DFT results

When the InSb model cluster InCl2(H2O)-SbH2 at the second transition state of its indium–antimony bond scission by HCl in aqueous medium (3 further explicit waters, etchant at 1 mol/L, its parts already together, a path on which the metal first binds the new group; at this point: 2 H transfers) is calculated with ωB97M-V/SMD//B3LYP-D4, the In-Sb Wiberg bond order (bond to the leaving group) is 0.82, the intrinsic atomic orbital charge on the central In is 0.94 e and the intrinsic atomic orbital charge on the leaving Sb is 0.44 e.